Computed values

Formula, System, Theory, Remark, Segregation energy from a substitutional site in bulk CoSi2 (negative if bound) [eV]
Al substituting for Si at the coincidence interface of Si-terminated CoSi2(111) with N-terminated WC-type TaN(0001), "substituting for Si 3.6 Å from the interface plane, one solute atom per 0.86 nm², matched at 7:12 surface cells, rotated by 10.9°, TaN strained by -2.2% and -2.2%", r2SCAN, "not checked against measurements; an idealized interface, with no sites tried inside the TaN; a lower structure may exist; the clean interface may be only metastable", -0.34